Computed values

1. ordered Sc<sub>3.5</sub>In<sub>1.5</sub>N in Cmmm, temperature: 750: Boltzmann equation in the hybrid HSE06 (remark: without scattering by electrons; metallic, and in good metals electrons carry most of the heat; the lattice part leaves out scattering by electrons, so may be too high) orientationally averaged κ<sub>ph</sub> at T = 750 K from the BTE with HSE06 force constants 2.96 W/m·K, HSE06 Boltzmann-transport lattice thermal conductivity κ<sub>l</sub> along the poorest-conducting direction at 750 K 1.85 W/m·K, lattice thermal conductivity anisotropy ratio κ<sub>max</sub>/κ<sub>min</sub> at 750 K (BTE, HSE06) 1.95